DFT results

* Si₀.₅Ge₀.₅(100), each dimer Si-OH/Ge-H, with the orientation alternating between the two sides of the row, reaction O-H* + WF6 → O-WF5* + HF (first ligand exchange), periodic surface cell, 1.22 nm²: transition-state theory on HSE06-D3(BJ)//r²SCAN+rVV10 (remark: r2SCAN+rVV10 missed its lab check on barriers; one random arrangement of the alloy) log₁₀ of the rate of crossing the barrier from the gas, per free site, in s⁻¹, at p = 1 Torr and T = 100 °C -0.7, log₁₀ of the rate of crossing the barrier from the gas, per free site, in s⁻¹, at p = 1 Torr and T = 200 °C -0.5, log₁₀ of the rate of crossing the barrier from the gas, per free site, in s⁻¹, at p = 1 Torr and T = 300 °C -0.3, log₁₀ of the rate of crossing the barrier from the gas, per free site, in s⁻¹, at p = 1 Torr and T = 400 °C -0.1, base-10 logarithm of the rate constant (s⁻¹) at 100 °C, with the adsorbed state as the initial state 5.3, base-10 logarithm of the rate constant (s⁻¹) at 200 °C, with the adsorbed state as the initial state 7.0
* H/Si(110) at a coverage of one H on every top-layer Si atom, etch step (*Si)(*SiH)2Si(OH) + HF(g) → (*SiH)2SiF(OH) + *SiH (HF breaking the Si-Si back bond), supercell cross-section 1.25 nm²: transition-state theory on r²SCAN+rVV10 (remark: this method missed its lab check on barriers) base-10 logarithm of the reaction rate in s⁻¹ per unoccupied site, starting from the gaseous reactant at 1 Torr and 25 °C -22.1, base-10 logarithm of the reaction rate in s⁻¹ per unoccupied site, starting from the gaseous reactant at 1 Torr and 250 °C -11.2, base-10 logarithm of the reaction rate in s⁻¹ per unoccupied site, starting from the gaseous reactant at 1 Torr and 600 °C -5.3, log10 of the forward rate constant (s⁻¹) at 25 °C, starting from the adsorbed reactant -19.5, log10 of the forward rate constant (s⁻¹) at 250 °C, starting from the adsorbed reactant -5.7, log10 of the forward rate constant (s⁻¹) at 600 °C, starting from the adsorbed reactant 1.6
* clean InP(110) surface, reaction CBr4(g) → CBr3* + Br* (dissociative adsorption; CBr3 goes to the P atom and Br to the In atom) at two top atoms that face each other across a trough (bare In and bare P), periodic surface cell, 1.47 nm²: transition-state theory on RPBE//r²SCAN+rVV10 (remark: r2SCAN+rVV10 missed its lab check on barriers; its electronic state is in doubt) log₁₀ of the rate of crossing the barrier from the gas, per free site, in s⁻¹, at p = 1 Torr and T = 400 °C -6.0, log₁₀ of the rate of crossing the barrier from the gas, per free site, in s⁻¹, at p = 1 Torr and T = 550 °C -4.5, log₁₀ of the rate of crossing the barrier from the gas, per free site, in s⁻¹, at p = 1 Torr and T = 700 °C -3.3
* H/Ge(111) at a coverage of one H on every top-layer Ge atom, etch step (*Ge)SiBr3 + HF(g) → *GeH + SiBr3F(g) (HF breaking the last Si-Ge back bond), supercell cross-section 1.25 nm²: transition-state theory on HSE06-D3(BJ)//r²SCAN+rVV10 with a ωB97M-V cluster correction (remark: r2SCAN+rVV10 missed its lab check on barriers) base-10 logarithm of the reaction rate in s⁻¹ per unoccupied site, starting from the gaseous reactant at 1 Torr and 25 °C -28.2, base-10 logarithm of the reaction rate in s⁻¹ per unoccupied site, starting from the gaseous reactant at 1 Torr and 250 °C -15.0, base-10 logarithm of the reaction rate in s⁻¹ per unoccupied site, starting from the gaseous reactant at 1 Torr and 600 °C -7.8, log10 of the forward rate constant (s⁻¹) at 25 °C, starting from the adsorbed reactant -22.0, log10 of the forward rate constant (s⁻¹) at 250 °C, starting from the adsorbed reactant -7.8
* β-Si₃N₄(0001) with NH₂ at 6.0 × 10¹⁴ cm⁻² and NH at 6.0 × 10¹⁴ cm⁻², reaction N-H* + AlMe2Cl → N-AlMe2* + HCl (first ligand exchange), slab area 1.50 nm² per cell: transition-state theory on RPBE//r²SCAN+rVV10 (remark: r2SCAN+rVV10 missed its lab check on barriers; the saddle may be that of another motion) base-10 logarithm of the forward reaction rate (s⁻¹ per vacant site) for the gaseous reactant at 1 Torr and 400 °C -6.3, log_10 k(100 °C) for barrier crossing by the adsorbed reactant (k in s⁻¹) -8.0, log_10 k(200 °C) for barrier crossing by the adsorbed reactant (k in s⁻¹) -3.4, log_10 k(300 °C) for barrier crossing by the adsorbed reactant (k in s⁻¹) -0.4, log_10 k(400 °C) for barrier crossing by the adsorbed reactant (k in s⁻¹) 1.6
* AlAs (110) surface, otherwise clean, reaction H2(g) + CH3* → H* + CH4(g) (exchange with a surface group; the molecule's H atom bonds to the surface group's C atom, and the rest of the molecule stays on the surface) at a surface Al atom, neighbouring As site occupied by H, cell area 1.36 nm²: transition-state theory on ωB97M-V//r²SCAN+rVV10 (remark: not checked against measurements) log₁₀ of the rate of crossing the barrier from the gas, per free site, in s⁻¹, at p = 1 Torr and T = 400 °C -6.3, log₁₀ of the rate of crossing the barrier from the gas, per free site, in s⁻¹, at p = 1 Torr and T = 550 °C -4.5, log₁₀ of the rate of crossing the barrier from the gas, per free site, in s⁻¹, at p = 1 Torr and T = 700 °C -3.3
* α-cristobalite SiO₂(101) with a surface fluorine density of 4.9 nm⁻², etch step (*O)3SiF + CF3(g) → (*O)2SiF(CF3) + *O• (CF3• breaking the Si-O back bond, from the Si side), supercell cross-section 1.63 nm²: transition-state theory on HSE06-D3(BJ)//r²SCAN+rVV10 (remark: this method missed its lab check on barriers; a lower path may exist; semilocal DFT tends to lower or remove radicals' barriers) base-10 logarithm of the reaction rate in s⁻¹ per unoccupied site, starting from the gaseous reactant at 1 Torr and 25 °C -42.6, base-10 logarithm of the reaction rate in s⁻¹ per unoccupied site, starting from the gaseous reactant at 1 Torr and 250 °C -23.5, base-10 logarithm of the reaction rate in s⁻¹ per unoccupied site, starting from the gaseous reactant at 1 Torr and 600 °C -13.1, log10 of the forward rate constant (s⁻¹) at 25 °C, starting from the adsorbed reactant -34.0
* clean InSb(110) surface, reaction Al(CH3)3(g) → Al(CH3)2* + CH3* (dissociative adsorption; Al(CH3)2 goes to the Sb atom and CH3 to the In atom) at two bonded surface atoms (bare In and bare Sb), periodic surface cell, 1.80 nm²: transition-state theory on HSE06-D3(BJ)//r²SCAN+rVV10 (remark: r2SCAN+rVV10 missed its lab check on barriers) log₁₀ of the rate of crossing the barrier from the gas, per free site, in s⁻¹, at p = 1 Torr and T = 300 °C 4.3, log₁₀ of the rate of crossing the barrier from the gas, per free site, in s⁻¹, at p = 1 Torr and T = 400 °C 3.7, log₁₀ of the rate of crossing the barrier from the gas, per free site, in s⁻¹, at p = 1 Torr and T = 500 °C 3.3, base-10 logarithm of the rate constant (s⁻¹) at 300 °C, with the adsorbed state as the initial state 9.4, base-10 logarithm of the rate constant (s⁻¹) at 400 °C, with the adsorbed state as the initial state 9.9, base-10 logarithm of the rate constant (s⁻¹) at 500 °C, with the adsorbed state as the initial state 10.3
* clean rutile TiO₂(110) surface, etch step NF3(g) → 2 F (each on 1 Ti) + NF (on 1 O), with the surface's Ti-O parted (NF3 breaking its N-F bond), 1.15 nm^2 surface supercell: transition-state theory on r²SCAN+rVV10 (remark: not checked against measurements; sensitive to the slab's thickness) log10 of the rate per vacant site in s⁻¹ for barrier crossing from the gas phase, 1 Torr and 25 °C -0.1, log10 of the rate per vacant site in s⁻¹ for barrier crossing from the gas phase, 1 Torr and 250 °C 0.7, log10 of the rate per vacant site in s⁻¹ for barrier crossing from the gas phase, 1 Torr and 600 °C 1.3, base-10 logarithm of the forward rate constant in s⁻¹ at 25 °C, with the adsorbed state as the initial state 3.6, base-10 logarithm of the forward rate constant in s⁻¹ at 250 °C, with the adsorbed state as the initial state 7.4, base-10 logarithm of the forward rate constant in s⁻¹ at 600 °C, with the adsorbed state as the initial state 9.5
* chlorinated m-HfO₂(-111) with 9.2 Cl/nm², ligand transfer Cl* + Htfac → tfac* + HCl (tfac = trifluoroacetylacetonate), which hands tfac to a top Hf atom (originally bonded to 4 O and 3 Cl), 1.31 nm^2 surface supercell: transition-state theory on HSE06-D3(BJ)//r²SCAN+rVV10 (remark: r2SCAN+rVV10 missed its lab check on barriers; a higher saddle may lie on the way; a lower path may exist; includes the strain of a crowded layer) log10 of the rate per vacant site in s⁻¹ for barrier crossing from the gas phase, 1 Torr and 150 °C -10.8, log10 of the rate per vacant site in s⁻¹ for barrier crossing from the gas phase, 1 Torr and 250 °C -8.8, log10 of the rate per vacant site in s⁻¹ for barrier crossing from the gas phase, 1 Torr and 350 °C -7.4, base-10 logarithm of the forward rate constant in s⁻¹ at 150 °C, with the adsorbed state as the initial state -4.5, base-10 logarithm of the forward rate constant in s⁻¹ at 250 °C, with the adsorbed state as the initial state -1.4, base-10 logarithm of the forward rate constant in s⁻¹ at 350 °C, with the adsorbed state as the initial state 0.8
* otherwise clean InN(11-20), reaction NH3(g) + CH3* → NH2* + CH4(g) (exchange with a surface group; the molecule's H atom bonds to the surface group's C atom, and the rest of the molecule stays on the surface) at a surface In atom, a neighbouring N bears H, 1.40 nm² cell: transition-state theory on ωB97M-V//r²SCAN+rVV10 (remark: not checked against measurements) log₁₀ of the rate of crossing the barrier from the gas, per free site, in s⁻¹, at p = 1 Torr and T = 550 °C 0.0, log₁₀ of the rate of crossing the barrier from the gas, per free site, in s⁻¹, at p = 1 Torr and T = 700 °C 0.3, base-10 logarithm of the rate constant (s⁻¹) at 400 °C, with the adsorbed state as the initial state -0.8, base-10 logarithm of the rate constant (s⁻¹) at 550 °C, with the adsorbed state as the initial state 1.6, base-10 logarithm of the rate constant (s⁻¹) at 700 °C, with the adsorbed state as the initial state 3.4
* otherwise H-covered 4H-SiC(11-20), reaction SiCl3CH3(g) → SiCl2CH3* + Cl* (dissociative adsorption; SiCl2CH3 goes to the C atom and Cl to the Si atom) at two bonded surface atoms (bare Si and bare C), 1.07 nm² cell: transition-state theory on r²SCAN+rVV10 (remark: this method missed its lab check on barriers) base-10 logarithm of the forward reaction rate (s⁻¹ per vacant site) for the gaseous reactant at 1 Torr and 1100 °C 0.6, base-10 logarithm of the forward reaction rate (s⁻¹ per vacant site) for the gaseous reactant at 1 Torr and 1350 °C 0.7, base-10 logarithm of the forward reaction rate (s⁻¹ per vacant site) for the gaseous reactant at 1 Torr and 1600 °C 0.8, log_10 k(1100 °C) for barrier crossing by the adsorbed reactant (k in s⁻¹) 9.5, log_10 k(1350 °C) for barrier crossing by the adsorbed reactant (k in s⁻¹) 9.8, log_10 k(1600 °C) for barrier crossing by the adsorbed reactant (k in s⁻¹) 10.1